We ran PBEsol on HSE06 geometries on the La-Nb pair (La(Hf)–Nb(Hf)) in monoclinic hafnium oxide (No. 14) (charge -1, spin 1/2, about C1 symmetry, nucleus: Nb with 7 O at 1.97 to 2.27 Å, part of the defect and with the most spin) (remark: transition-metal guests' couplings missed their lab check; much of the isotropic part may be the PAW potential's error; the PAW potential put a test molecule's isotropic part far off; the orbital term is left out, and may be large) and found that its ⁹³Nb isotropic hyperfine coupling constant is -143 MHz.